Computed values

Crystal  Symmetry  Case  Method  Heat of formation [eV/atom]
NdCoSi  P4/nmm  no spin  r2SCAN+rVV10  -0.65